DFT results

r²SCAN run on Sr4Hf3O10 (I4/mmm), biaxially strained by +1% in the (110) plane finished: effective mass of electrons = 0.51 m_e
r²SCAN run on SrSnZr2O6 (R3) finished: effective mass of electrons = 2.10 m_e
PBEsol run on ordered Mg0.5Zn0.5S (P3m1) finished: effective mass of electrons = 0.20 m_e
PBEsol run on K3InF6 (I4/m) finished: effective mass of electrons = 0.60 m_e
HISS run on C2H5N3O3 (Cc), at 1 GPa finished: effective mass of electrons = 1.91 m_e
PBEsol run on Ba5Se4Te (I4/m) (remark: doubtful) finished: effective mass of electrons = 0.38 m_e
rVV10 run on C6H6F8O6 (C2/c), at 4 GPa (remark: doubtful) finished: effective mass of electrons = 3.17 m_e
WC run on TlVF8 (Amm2), uniaxial strain ∥ [001]: +2%, transverse dimensions constant finished: effective mass of electrons = 0.49 m_e